Simulation summary

compound	symmetry	case	method	remark	result
AlH(CH3) adsorbed on Al/Rh-terminated RhAl(110) precovered with 5.9 Cl per nm²	-	1.01 nm² cell	rev-vdW-DF2	-	minimum adsorbate–surface Al–Rh distance 2.54 Å; shortest aluminum-aluminum bond from adsorbate to surface 2.89 Å; minimum adsorbate–surface H–Rh distance 1.65 Å; d(Al–C) in the adsorbate 1.95 Å; d(C–H) in the adsorbate 1.10 Å; d(Al–H) in the adsorbate 1.93 Å
6-cation-layer unsupported (101) slab of polar Pmn2_1 HfO₂	-	indexed on a 3.4 × 5.1 × 3.8 Å cell, with 2 H2O taken up on each face per 26 Å² cell, faces named by its polarization as cut	r2SCAN+rVV10	not checked against measurements; the film left that phase as it relaxed, and what it became depends on the search; sensitive to the arrangement of H	vacuum level difference between the polar faces (positive minus negative) 0.10 eV
vacant Al site close to the coherent, pseudomorphic Al₀.₂₅Ga₀.₇₅N/GaN(0001) interface	-	1.6 Å into the Al0.25Ga0.75N from interface 1, the Ga face, (0001), of GaN against Al0.25Ga0.75N, at a site bonded to 4 N	hybrid DFT (HSE06)	one site in one model; this method missed its lab check	effective electron correlation energy, U_eff, of the defect in charge state -1 0.36 eV; effective electron correlation energy, U_eff, of the defect in charge state -2 0.33 eV
Au	Fm-3m	Ga on Au's site at the 1/2⟨110⟩ 60° dislocation, Burgers vector 1/2⟨110⟩, line along ⟨110⟩, glide plane (111), one defect per 8.7 Å of line	DFT (PBEsol)	-	shortest interatomic distance to Ga at the core 2.64 Å; net charge of Ga at the dislocation core from Löwdin population analysis -1.08 e; separation between the most favourable binding site and the centre of the dislocation core 6.1 Å; excess Voronoi volume of the lowest-energy site, evaluated in the undecorated dislocation core 0.0 %
the gas-phase insertion WCl5 + GeH2 → W(GeH2Cl)Cl4	-	-	PW6B95-D3(BJ)//ωB97X-D3(BJ)	the same calculation in ωB97M-V missed its lab check on transition metals' reaction enthalpies; strong spin-orbit coupling is left out; the bond is only partly broken in the product	ΔH_rxn at 298 K -187.5 kJ/mol
the reaction Co(cyclo[C(CHCH3)CHCHCHCH])(EtCp)* → Co(EtCp)* + cyclo[C(CHCH3)CHCHCHCH]* on Si-terminated CoSi2(111) precovered with 16.1 Si per nm²	-	1.49 nm² cell	rev-vdW-DF2	DFT didn't follow the whole path	transition-state Co–C bond length for the bond being broken 2.05 Å; ν‡ (magnitude of the imaginary frequency, fixed slab) 77 cm^-1; Bader charge on the adsorbate in the transition state (net) -0.86 e; ZPVE correction to the forward barrier height -0.13 eV
Sc(acac)3 adsorbed on Al/Sc-terminated Al3Sc(111) precovered with 3.4 C2H5 per nm²	-	2.03 nm² cell, acac: acetylacetonate	rev-vdW-DF2	the layer rearranges into a higher form than its reference, and a lower one may exist	net Bader charge of the adsorbate -3.23 e; adsorption-induced work function change -0.54 eV; ω_max of the adsorbate (harmonic) 3116 cm^-1
Ru/o-ZrO₂/Ru stack in short circuit ((111)-oriented Pca2_1 film, (0001)-oriented metal)	-	6 cation planes thick, hcp Ru strained to fit the film, abrupt single-domain model, polarization counted from cubic fluorite, with 1/2 F added for each outermost cation at its top interface, polarized toward the top interface	PBEsol on r2SCAN+rVV10 geometries	the same calculation in HSE06 missed its lab check; rough, as the potential in the film isn't linear; the film became distorted at an interface	electron barrier Φe at the interface with negative bound polarization charge 1.48 eV; φBn at the interface where P points from the film into the electrode 1.67 eV; hole barrier Φh at the interface with negative bound polarization charge 2.42 eV; Φp (P pointing toward the interface) 2.24 eV
(La, P)-codoped t-Hf₀.₅Zr₀.₅O₂ (P42/nmc) with dopants on 3.12% and 3.12% of cation sites, respectively	-	stress-free, one quasi-random Hf15Zr15LaPO64 cell	HSE06 on r2SCAN+rVV10 geometries	not checked against measurements	E_HOMO − E_HOMO(polar Pca2_1 phase), anion-aligned -0.27 eV; CBM relative to the polar Pca21 phase's CBM, anion-aligned 0.17 eV
V_O + 2 H near the a-La₂O₃/a-SiO₂ interface	-	1.8 Å into the amorphous La2O3 from interface 1	hybrid DFT (HSE06)	one site in one model	spin-only total magnetic moment of the supercell, charge state 0 0.00 Bohr magnetons
the aqueous cleavage of the Si-Si bond of SiH3-SiH3 (a cluster model of silicon) by F⁻	-	6 further explicit waters, etchant at 1 mol/L, an alternative to the lowest path found, direct path with no adduct	ωB97M-V/SMD//B3LYP-D4	this method missed its lab check; rough, as a constrained structure stands in for a saddle	maximum Gibbs energy rise from the reactants or any minimum to a later transition state at 25 °C 100.2 kJ/mol
Na at an Zr site in a-Zr₄₁Si₁₁N₄₈	-	mean over sites	DFT (r2SCAN)	a learned potential made the glass	electrons lost by Na according to Bader charge analysis 0.82 e; Bader region volume of the Na atom 7.7 Å^3; magnetic moment of Na 0 Bohr magnetons; dNN of Na 2.32 Å
a free-standing (100) film of 6 cation layers cut from polar orthorhombic (Pca21) HfO2	-	polar axis c, 1×2 cell, bare, doped with 2 Dy for Hf and 1 O vacancy per 51 Å² cell, dopants in the second cation layer	one-shot HSE06 on r2SCAN+rVV10 orbitals and geometries	not checked against measurements	E_sol per Dy (bixbyite Dy₂O₃ → monoclinic HfO₂) 0.510 eV per Dy
reaction Rh(acac)(CO)2* → Rh(CH3C(O)CHC(CH2)O)(CO)2* + H* on Rh(211) precovered with 1.7 acac per nm²	-	1.78 nm² cell, acac: acetylacetonate	harmonic transition-state theory on optB88-vdW//rev-vdW-DF2	the same calculation in rev-vdW-DF2 missed its lab check on clean surfaces' barriers; may be too fast, as any rise to the separated fragments isn't counted	200 °C forward rate constant, log10(k/s⁻¹) 0.9; 300 °C forward rate constant, log10(k/s⁻¹) 2.8; 400 °C forward rate constant, log10(k/s⁻¹) 4.2
Si	-	S–Pt defect pair (S_Si–Pt_Si), net spin 1 μB at charge +1 and 2 μB at charge 0	HSE06 + one-dimensional multiphonon theory	the spin is unsure; the carrier changes its orbital on the way; from an extrapolated curve; other routes probably dominate; such values missed their lab check badly, and real capture can be far faster	direct MPE hole capture cross section at room temperature (initial charge 0) 4.1e-22 cm²; direct MPE hole capture cross section at 450 K (initial charge 0) 2e-20 cm²; hole trapping coefficient at room temperature via direct multiphonon emission, trap charge state 0 prior to capture 6.3e-15 cm³/s; apparent activation energy Eσ for hole capture at charge 0, from the cross-section near 300 K 0.25 eV
H₂O/Mo(321) with 1.2 preadsorbed C6H5C2H5 per nm²	-	1.67 nm² cell, PhEt: ethylbenzene	rev-vdW-DF2	-	minimum adsorbate–surface O–Mo distance 2.35 Å; maximum O–H bond distance in the adsorbate 1.00 Å
Pd impurity in the Σ27 (115)/[11̄0] symmetrical tilt grain boundary of fcc Cu	-	most stable site, one solute atom per 1.00 nm²	DFT (r2SCAN)	-	nearest Cu neighbor distance of the Pd solute 2.57 Å; Q_Bader(Pd solute) -0.36 e; Voronoi atomic volume of segregated Pd 13.1 Å^3
a Si vacancy with added 4 H near the interface of pseudomorphic Si0.5Ge0.5 on Si(001)	-	3.4 Å into the Si from interface 1	HISS	one site in one model; shallow levels aren't counted	stable charge state q for EF anywhere in the Si₀.₅Ge₀.₅ band gap 0.00 e
the aqueous conversion of [Co(C6H4O7)(H2O)3]⁻ (octahedral, singlet, ligand bound by 1 alcohol O and 2 carboxyl O) to [Co(C6H5O7)(OH)(H2O)2]⁻ (octahedral, quintet, ligand bound by 1 alcohol O and 2 carboxyl O, protonated at carboxyl O)	-	balanced by liquid water; ligand, in any protonation state: citrate	LC-ωPBE-D3(BJ)/SMD//B3LYP-D4 with no outer waters	not checked against measurements	ΔG° at 25 °C 31.2 kJ/mol
rearranged form of fluorinated α-Al2O3(1-102), with terminal F and bridging F, after replacing 4.9 O per nm² by 2 F each	-	reaction O(surface) + 2 HF(g) → 2 F(surface) + H2O(g), 1.22 nm² cell	RPBE//r2SCAN+rVV10	not checked against measurements; a rebuilt layer, which a real surface needn't reach	coverage-averaged reaction energy, 0 → this coverage -1.15 eV; average reaction energy from 3.3 per nm² to this coverage -0.98 eV
bare Ir(111)	-	band of the rock of CH3 bonded to Si (the highest in wavenumber of 3 such; 3 modes per cell) at the reacting site before the step Cl* + SiMe3* → SiMe3Cl (earlier: SiMe3Cl dissociates at its bond to Cl), 1.0 nm² cell	DFT (PBEsol)	not checked against measurements	IR intensity per cell with the field normal to the surface 59 km/mol
surface-bound Al(CH₃CH(CH₂)CH₃)F₂ on Ni₂Al₃ (101̄1), Al-terminated	-	-	rev-vdW-DF2	this method missed its lab check	Ead (negative = bound) -2.44 eV; E_f (vs. Al(s), CH₄(g), HF(g), H₂(g)) -2.56 eV
aqueous [Zr(C9H6NO)(OH)3(H2O)]	-	octahedral, singlet, ligand bound by 1 phenolic O and 1 ring N; ligand, in any protonation state: 8-hydroxyquinolinate	B3LYP-D4/C-PCM with 12 explicit outer waters	-	d_mean(Zr–O_phenolic) 2.174 Å; mean Zr–N_ring bond distance 2.389 Å; average Zr–O(hydroxide) bond length 2.019 Å; average Zr–OH₂ bond length 2.276 Å; nHB donated to outer-shell waters 5; total number of HBs accepted from the outer solvating waters 6
W(110) without adsorbates	-	one impact of a neutral 5 eV Cl atom, incident along the normal, on a line that passes 0.87 Å from W at the top and 0.84 Å from W 2.1 Å below the top, slab at 0 K	r2SCAN molecular dynamics	the total energy wasn't well conserved; one trajectory, not a mean	highest single-atom tungsten recoil energy in the target 2.37 eV